First-principles data

Calculations on F impurity at the Σ7 (21-30)[0001] symmetric tilt grain boundary in hexagonal close-packed Ru (energetically preferred site, 0.61 nm² of boundary area per solute atom) with r2SCAN meta-GGA yield a smallest F-Ru spacing around the F solute of 2.06 Å, a q_Bader of the F solute of -0.72 e, an atomic magnetic moment of the F solute, Hirshfeld partitioning of 0.00 Bohr magnetons and a fluorine solute atomic volume from Voronoi analysis of 13.8 Å^3.